Calculated properties

SnNiPt (P6₃/mmc, No. 194), at 10 GPa | PBEsol | lattice parameter a 4.282 Å | cell parameter along the c axis 5.401 Å | D_calc 14.42 g/cm^3 | average distance from each atom to its closest neighbor 2.548 Å | average nearest-neighbor distance at the 3-coordinate Sn site 2.472 Å
alpha-cesium lead bromide, at 1 GPa | PBE | lattice parameter a 5.914 Å | D_calc 4.654 g/cm^3 | average distance from each atom to its closest neighbor 3.202 Å | shortest bond length from Pb to its first coordination sphere 2.957 Å | distance from Pb to its farthest first-shell neighbor 2.957 Å | volume change -4.679 %; vs experimental value: CsPbBr3 (cubic perovskite, Pm-3m) at ambient pressure: a = 5.874 Å; CsPbBr3 (orthorhombic, Pnma) at ambient pressure: density = 4.87 g/cm³ (300 K)